First-principles data

r²SCAN predicts that NaPrO2 (space group I41/amd) has an rms vibrational amplitude of sodium along a single axis at T = 0 K of 0.072 Å, an rms vibrational amplitude of praseodymium along a single axis at T = 0 K of 0.032 Å and an rms vibrational amplitude of oxygen along a single axis at T = 0 K of 0.060 Å. r²SCAN predicts that wurtzite-stannite Cu2HgGeS4 has an rms vibrational amplitude of copper along a single axis at T = 0 K of 0.053 Å, an rms vibrational amplitude of mercury along a single axis at T = 0 K of 0.044 Å, an rms vibrational amplitude of germanium along a single axis at T = 0 K of 0.041 Å and an rms vibrational amplitude of sulfur along a single axis at T = 0 K of 0.050 Å.